Computed values

Formula, Space group, Method, Result
Na24BeTe7F12, Amm2, r2SCAN meta-GGA, "share of the positive part of the expansion at 300 K that modes with a negative Grüneisen parameter cancel, by r2SCAN 0.0 %; product of Young's modulus and the square of r2SCAN's mean linear expansion at 300 K 62.5 J/(m³ K²)"
PmNbO4, C2/c, r2SCAN meta-GGA, "share of the positive part of the expansion at 300 K that modes with a negative Grüneisen parameter cancel, by r2SCAN 1 %"
CsKNa2Te2, P4mm, r2SCAN+rVV10, "share of the positive part of the expansion at 300 K that modes with a negative Grüneisen parameter cancel, by r2SCAN 0.0 %; adiabatic warming under pressure at 300 K by r2SCAN with dispersion forces 23.6 K/GPa"
NaTlTe, P4/nmm, r2SCAN+rVV10, "share of the positive part of the expansion at 300 K that modes with a negative Grüneisen parameter cancel, by r2SCAN 0.0 %"